DFT results

Ge2Si7C in Imm2 | DFT (PBEsol) | lowest optical phonon frequency at Γ (imaginary shown as negative) 77.02 cm⁻¹
Y₂CsF₇ in Cmmm, #65 | SevenNet-l3i5 (machine-learned potential) | lowest optical phonon frequency at Γ (imaginary shown as negative) 49.74 cm⁻¹
Pd₂HfO₆ in P3̄1m, #162 | vdW-DF | lowest optical phonon frequency at Γ (imaginary shown as negative) 148.2 cm⁻¹
V3GaC in Pm-3m | PET-OMat-S (machine-learned potential) | lowest optical phonon frequency at Γ (imaginary shown as negative) 177.8 cm⁻¹